Calculated properties

We ran PBEsol on AlScIn2N4 (space group I-4m2) and found that its hole mass (harmonic mean over directions) is 0.814 m_e.

We ran PBE on MgZnF4 (space group I41md) (remark: doubtful) and found that its hole mass (harmonic mean over directions) is 2.994 m_e.

When diamond (C) ((001) plane strained biaxially by +2%, remaining dimensions unchanged) is calculated with GLLB-SC, the hole mass (harmonic mean over directions) is 0.330 m_e. Experiment gives C (diamond, Fd-3m) a hole mass of 1.1 m_e (single crystal, effective mass from Hall data, natural p-type, Hall measurements).

When HfSiC2 (space group R3m, #160) is calculated with PBEsol (remark: doubtful), the hole mass (harmonic mean over directions) is 1.253 m_e.

When rorisite (CaFCl) (space group P4/nmm, #129) (+3% (001) biaxial strain) is calculated with r2SCAN (remark: doubtful), the hole mass (harmonic mean over directions) is 1.756 m_e.

When GaBNAs (space group P-6m2, #187) is calculated with r2SCAN+rVV10 (remark: doubtful: the gap is so narrow that the bands may be inverted), the hole mass (harmonic mean over directions) is 0.189 m_e.

When NaCl-type SrS (under uniaxial strain of -1% in the [001] direction) is calculated with PW91, the hole mass (harmonic mean over directions) is 0.519 m_e.

We ran PBEsol on In2AlN3 (space group P-3m1, #164) (under uniaxial strain of +2.4% in the [0001] direction) and found that its hole mass (harmonic mean over directions) is 0.651 m_e, its shear modulus (Hill average) is 111.6 GPa, its Young's modulus (Hill average) is 279.3 GPa, its elastic constant C11 is 358.6 GPa and its elastic constant C12 is 128.3 GPa.

When Ba3SrF8 (space group Pm-3m) is calculated with GLLB-SC, the hole mass (harmonic mean over directions) is 2.278 m_e.

We ran non-SCC DFTB+LJ (tight binding) on BN (space group P-6m2, #187) (-3% (0001) biaxial strain) (remark: doubtful) and found that its hole mass (harmonic mean over directions) is 0.857 m_e.

We ran PBEsol+D3(BJ) on CaMg2Sb2 (space group P-3m1, #164) and found that its hole mass (harmonic mean over directions) is 0.212 m_e.

When Sc2GaN3 (space group Immm, #71) is calculated with WC, the hole mass (harmonic mean over directions) is 0.435 m_e.